* amorphous InGaZnO4 with a low mass density of 5.53 g cm⁻³, In atom (with a share of the trapped electrons; neighbours O at 2.17, 2.22, 2.23 and 2.27 Å; nearest metal Ga at 2.73 Å; 1.53 Å from the defect) at an O vacancy (charge 0; the missing O was bonded to 2 In and 1 Ga; nearest metals In at 1.5 Å, Ga at 1.7 Å, In at 2.5 Å, Zn at 3.2 Å and In at 3.5 Å): LAK on r2SCAN geometries (remark: such values missed their lab check, which had only other elements; a learned potential made the glass) ¹¹⁵In quadrupolar coupling constant C_Q -172 MHz, ηQ 0.45